DFT results

When Cd at the In position complexed with a P-on-In antisite in zinc-blende indium phosphide (charge -1, atom: P with 3 P at 2.21 to 2.26 Å, part of the defect) is calculated with HSE06 ΔSCF on r2SCAN geometries (remark: such values missed their lab check, which had only other elements; one k-point can split like atoms by about 0.3 eV), the core-level P 2p binding-energy shift (relative to the perfect crystal) is 1.38 eV.

We ran HSE06 ΔSCF on r2SCAN geometries on Rh on Ga's site in zinc-blende GaP (F-43m) (charge +2, atom: P with 1 Rh at 2.27 Å and 3 Ga at 2.42 to 2.43 Å, 2.3 Å from the defect) (remark: such values missed their lab check, which had only other elements; one k-point can split like atoms by about 0.3 eV; less sure, as charge may have moved towards the hole) and found that its core-level P 2p binding-energy shift (relative to the perfect crystal) is 1.06 eV.